Simulation summary

r2SCAN+rVV10 gives Y6PTe3S2 (space group C2/m, no. 12) a mean Bader charge (Y) of 1.69 e, a mean Bader charge (P) of -2.27 e, a mean Bader charge (Te) of -1.43 e and a mean Bader charge (S) of -1.78 e.